Computed values

Task: estimate the ωB97X-D3(BJ) result for the gas-phase ligand exchange Sn(C2H5)Cl3 + Zn(C2H5)2 → Sn(C2H5)2Cl2 + Zn(C2H5)Cl.
Answer: reaction entropy at 298 K and 1 bar -18.6 J/(mol K) and zero-point contribution to the reaction enthalpy 3.5 kJ/mol

Task: estimate the ωB97X-D3(BJ) result for the gas-phase ligand-exchange reaction ReF6 + SiCl4 → ReClF5 + SiCl3F.
Answer: reaction entropy at 298 K and 1 bar 20.2 J/(mol K) and zero-point contribution to the reaction enthalpy 2.3 kJ/mol